DFT results

crystal, symmetry, case, method, HSE06 electron DOS mass [m_0]
rhombohedral TlPbBiMg3In2O12, #146, carriers: electrons, "HSE06 with spin-orbit coupling where it matters, at 300 K", 0.28
In4GaN5, Cmc21, -, "HSE06 with spin-orbit coupling where it matters, at 300 K", 0.10
Hg5Al2Te8, I-4m2, -, "HSE06 with spin-orbit coupling where it matters, at 300 K", 0.09